Computed values

Formula & Space group & Functional & V/N [Å3/atom] \\
\hline
K4CdP2 & R-3m & DFT-PBEsol & 34.7 \\